With r2SCAN+rVV10, we obtain for a free-standing (112) film of 8 cation layers cut from tetragonal (P42/nmc) Hf0.5Zr0.5O2 (indexed on a 3.6 × 3.6 × 5.2 Å cell, Hf and Zr in alternate planes, with 1 × (O added as a peroxide) on each face per 37 Å² cell) (remark: not checked against measurements) an interlayer spacing between cation layers 1 and 2 (numbered from the surface, averaged over both faces) of 1.556 angstrom, an interlayer spacing between cation layers 2 and 3 (numbered from the surface, averaged over both faces) of 1.918 angstrom, an interlayer spacing between cation layers 3 and 4 (numbered from the surface, averaged over both faces) of 1.867 angstrom and an interlayer spacing between cation layers 4 and 5 (numbered from the surface, averaged over both faces) of 1.743 angstrom.
Calculations on a polar o-phase (Pca21) ZrO2 (101) film with 16 layers of metal ions and vacuum on both sides (polar axis ∥ c, adsorbate-free, P+ and P− faces refer to the as-cut slab) with r2SCAN+rVV10 (remark: not checked against measurements; the film left that phase as it relaxed, and what it became depends on the search) yield a cation sublattice layer spacing L1–L2 (L1 at the positive face of the polarization P) of 1.500 angstrom, a cation sublattice layer spacing L2–L3 (L1 at the positive face of the polarization P) of 2.050 angstrom, a cation sublattice layer spacing L3–L4 (L1 at the positive face of the polarization P) of 1.760 angstrom, a cation sublattice layer spacing L4–L5 (L1 at the positive face of the polarization P) of 1.837 angstrom, a cation sublattice layer spacing L5–L6 (L1 at the positive face of the polarization P) of 1.809 angstrom and a cation sublattice layer spacing L6–L7 (L1 at the positive face of the polarization P) of 1.815 angstrom.
Calculations on a free-standing (100) film of 6 cation layers cut from non-polar orthorhombic (Pbcn) HfO2 (indexed on a 4.9 × 5.7 × 5.2 Å cell, at +1.5% biaxial strain, bare) with r2SCAN+rVV10 (remark: not checked against measurements) yield an interlayer spacing between cation layers 1 and 2 (numbered from the surface, averaged over both faces) of 2.392 angstrom, an interlayer spacing between cation layers 2 and 3 (numbered from the surface, averaged over both faces) of 2.405 angstrom and an interlayer spacing between cation layers 3 and 4 (numbered from the surface, averaged over both faces) of 2.403 angstrom.
With r2SCAN+rVV10, we obtain for an unsupported 7-cation-layer slab model of the rutile (P42/mnm) TiO2 (001) surface (clean surface) (remark: not checked against measurements) an interlayer spacing between cation layers 1 and 2 (numbered from the surface, averaged over both faces) of 0.946 angstrom, an interlayer spacing between cation layers 2 and 3 (numbered from the surface, averaged over both faces) of 1.847 angstrom and an interlayer spacing between cation layers 3 and 4 (numbered from the surface, averaged over both faces) of 1.397 angstrom.